First-principles data

Calculations on Fe2Pt in P-3m1 with hybrid DFT (HSE06) yield a net moment of 2.3 μB per atom.